Calculated properties

When cubic ScGa3N4 [#221] is calculated with PBE (remark: doubtful: it includes the strain energy of another functional's geometry), the formation energy referenced to the Fm-3m phases of ScN and GaN is 72.75 meV per atom.
When a (100)-oriented monoclinic Ba2CaB2O6 surface [#12] (8.4 Å film) is calculated with HSE06@PBE, the calculated band-gap energy is 4.48 eV.
We ran rVV10 on neutral interstitial Mo in alpha-molybdenum(III) chloride (32-atom cell) and found that its total spin moment per cell is 0.000 μB and its highest spin moment of any atom is 1.242 μB.
We ran SevenNet-l3i5 (machine-learned potential) on a neutral Nb vacancy defect in orthorhombic K3TaNb2O9 [#38] (30-atom cell, from the pure elements) and found that its ΔEf is 12.71 eV.